First-principles data

Hf2Se5 (Pmm2) / r2SCAN+rVV10 / magnetic moment: 0.00 μB/atom
LiCu₅Al₆Te₁₂ (C2) / a photovoltaic cell's simulation (drift-diffusion, with HSE06's gap and AMSET on r2SCAN's bands) / cell efficiency under the laser at 520 nm: 58.7 % / fill factor under the laser at 520 nm: 86 % / short-circuit current per watt under the laser at 520 nm: 405 mA/W / open-circuit voltage under the laser at 520 nm: 1.69 V